Computed values

Q: What does PBEsol give for SiAsN [P2₁3, No. 198]?
A: The electron band mass is 0.27 m₀.

Q: What does HSE06 give for Ba₃P₆N₈O₆ [P-3, No. 147]?
A: The ΔEf is -1.69 eV atom⁻¹.